Calculated properties

Q: What does HSE06 give for an N atom (bonded to 4 Ga at 1.92 to 1.97 Å; 3.2 Å from the defect's centre; 3.5 Å into the GaN from the interface at the N face (000-1) of GaN) at an N vacancy (charge -1; 3.6 Å into the GaN from the interface at the N face (000-1) of GaN) in a stack of Al₀.₂₅Ga₀.₇₅N grown pseudomorphically on GaN(0001) (remark: one small model of the interface; the alloy is an ordered stand-in)?
A: The net charge on N from ground-state IAO population analysis is -0.85 e.